| Compound | Case | Method | Remark | Work function with the adsorbate [eV] |
|---|---|---|---|---|
| bare NiSi (010) substrate (Pnma axes, b < a, c) | intact adsorbed SiH3, adsorbate coverage of 0.89 per nm² | r²SCAN on r²SCAN+rVV10 geometries | the thin slab distorts; the surface is metastable, as it has a lower form; at best metastable, as a reacted form is lower | 4.54 |
| p(2×2)-O/Ir(111) (0.25 ML, fcc hollow) | intact adsorbed hexafluoroacetylacetone (enol), adsorbate coverage of 0.98 per nm² | r²SCAN on r²SCAN+rVV10 geometries | a bond of the surface opens | 5.73 |
| O-terminated TiN(111) (1 ML of O on the sites of the next N layer, with H on one third of the O atoms) | reacted Cl2 (split into 2 × Cl (on Ti)), adsorbate coverage of 1.08 per nm² | r²SCAN on r²SCAN+rVV10 geometries | an idealized termination; other products may be lower | 4.93 |
| pristine molybdenum (110) substrate | reacted SiCl4 (split into ClSi (on Mo) and 3 × Cl (on Mo)), adsorbate coverage of 0.89 per nm² | r²SCAN on r²SCAN+rVV10 geometries | other products may be lower | 4.83 |